First-principles data

Compound	Space group	Theory	Result
RbAgCu2I4	P2	HSE06	theoretical least direct gap 3.22 eV
cubic F6 Lu1 Mg1 Rb1	F-43m, #216	DD-r²SCANH with spin-orbit coupling	excess of the least direct gap over the band gap by DD-r2SCANH 0.00 eV